Simulation summary

4H-SiC, Al dopant on a Si site next to a B dopant on a Si site, global-minimum configuration found for each charge state by DFT (r2SCAN) (remark: not checked against measurements) → lowest principal value of the elastic dipole (positive if it expands the crystal) (charge 0) -5.3 eV, middle principal value of the elastic dipole (positive if it expands the crystal) (charge 0) -0.1 eV, highest principal value of the elastic dipole (positive if it expands the crystal) (charge 0) 0.6 eV